compound, space group, functional, remark, result
Ti5GeSb2, I4/mcm, two-component LDA, -, perfect-crystal positron annihilation lifetime 142 ps
Ra2YGaTe5, P-1, DFT-r2SCAN, -, E_form -1.51 eV atom⁻¹
Li2BeSi, F-43m, DFT-r2SCAN, -, modulus of rigidity (G) 66 GPa; Young modulus 148 GPa
Be15B2C7, R3m, DFT-r2SCAN, -, theoretical VBM–CBM gap 0.85 eV
ordered BiOI0.5Br0.5, P4/nmm, HSE06+D3, -, E_form -1.08 eV atom⁻¹
Ra3Fe2O7, Ccce, r²SCAN+U, -, net magnetization 0.67 μ_B/atom
BaLa2S6, Pmn21, r²SCAN+rVV10, -, E_form -1.99 eV atom⁻¹
B2 HoHg, -, DFT-r2SCAN, 4f moments left out, net magnetization 0.00 μ_B/atom